DFT results

formula  space group  method  remark  M_tot (noncollinear) [μB per formula unit]
trigonal YMnScAlO6  P31m  r2SCAN, by a search for non-collinear orders  -  0.00
rhombohedral copper(II) orthovanadate  R-3m  r2SCAN+U, by a search for non-collinear orders  -  0.00
Fe2GeO5  Pnnm  r2SCAN, by a search for non-collinear orders  -  0.00
orthorhombic MnScMoO4  Imma  r2SCAN+U, by a search for non-collinear orders  -  0.00
cubic Ba3SrZn2Ir2O12  Pn-3m  r2SCAN, by a search for non-collinear orders  -  0.00
infinite-layer SrCuO2  P4/mmm  r2SCAN+U, by a search for non-collinear orders  -  0.00
Mn3Zn  Cmcm  LDA, by a search for non-collinear orders  -  0.00
monoclinic Bi4Fe2O9  C2  r2SCAN+rVV10, by a search for non-collinear orders  -  0.00
cubic PbCu6O8  Fm-3m  r2SCAN+U, by a search for non-collinear orders  -  0.00
hexagonal FeScO3  P63/mmc  r2SCAN+U, by a search for non-collinear orders  -  0.00
Cs3NaFe12O20  Fm-3  r2SCAN+U, by a search for non-collinear orders  -  0.00
Mn2CuGa  P4/mmm  r2SCAN, by a search for non-collinear orders  -  0.00
tetragonal Mn2AlGe  I4/mmm  LDA, by a search for non-collinear orders  -  0.00
PrCu3ScTc3O12  R-3  r2SCAN+U+rVV10, by a search for non-collinear orders  4f moments left out  3.45
cubic CaCu3Re4O12  Im-3  r2SCAN+U, by a search for non-collinear orders  -  0.00
Mn3Pd  P63/mmc  LDA, by a search for non-collinear orders  -  0.00
monoclinic La3Mn2Os3O14  C2  r2SCAN+U, by a search for non-collinear orders  -  0.00
LaFeSi  P-6m2  r2SCAN, by a search for non-collinear orders  -  0.46
Fe3GaO6  Pna21  r2SCAN+U, by a search for non-collinear orders  -  1.50
CuFe2SnC2O4F12  C2/c  r2SCAN+rVV10, by a search for non-collinear orders  -  3.67
CaTi2O4-type iron(II,III) oxide  -  r2SCAN+U, by a search for non-collinear orders  -  0.00
cubic CaMn3Tc4O12  Im-3  r2SCAN+U, by a search for non-collinear orders  -  10.32
Fe3RhO6  Pna21  r2SCAN+U, by a search for non-collinear orders  -  1.51
monoclinic LiMnFeO3  Cm  r2SCAN+U, by a search for non-collinear orders  -  0.00